First-principles data

r2SCAN predicts that Ti replacing Ni at the coincidence interface of NiAl(110) with O-terminated α-quartz SiO2(0001) (1 solute per 1.74 nm², 15:8 surface unit cell match, twist angle 30°, SiO2 strain 2.9% and 0.8%) (remark: not checked against measurements; an idealized interface, with no sites tried inside the SiO2; the partner has distorted; the conductor would break within itself first; the fracture surfaces are metastable; the bare oxygen-rich face may have a lower form) has a free-surface segregation energy (substitutional, bulk NiAl reference, solute on the NiAl fracture face, negative = binding) of -2.86 eV.